Calculations on a surface Ga atom (bonded to H and 3 O; 0.9 Å below the adsorbate-free surface's top heavy atom) beside reacted trisilylamine (split into H8NSi3 (on O) and H (on Ga)) on a-InGaZnO4 with OH coverage of 6.9 nm⁻² (surface coverage 0.86 nm⁻²) with HSE06 ΔSCF on r2SCAN+rVV10 geometries (remark: its lab check passed, but had no case like this; one small patch, and a learned potential made the glass; the surface is metastable, as it has a lower form; other products may be lower) yield a Ga 2p3/2 BE shift from the substrate signal of 0.19 eV.